Calculated properties

| Crystal | Theory | Remark | Hopping activation energy on the upper side of the step, on the terrace [eV] | Diffusion barrier for hopping along the lower step edge [eV] | Descent saddle-point energy for the hop mechanism, relative to the upper-edge adsorption site [eV] | Ehrlich–Schwöbel barrier via hopping (saddle-point energy at the step minus that on the terrace) [eV] | Downhill exchange barrier at the step, from the upper edge [eV] | ES barrier for descent by exchange, E_saddle(step) − E_saddle(terrace) [eV] |
|---|---|---|---|---|---|---|---|---|
| individual Sb adatom at the Pt(111) B-step with triangular microfacets | r²SCAN+rVV10 | this method missed its lab check on barriers; the slab's magnetism may be an artefact | 0.336 | 0.601 | 0.644 | 0.375 | 0.612 | 0.343 |
| single Sn atom adsorbed at an A-type, square-microfaceted step of Rh(111) | r²SCAN+rVV10 | this method missed its lab check on barriers; the slab's magnetism may be an artefact | 0.130 | 0.457 | 0.453 | 0.431 | 0.712 | 0.690 |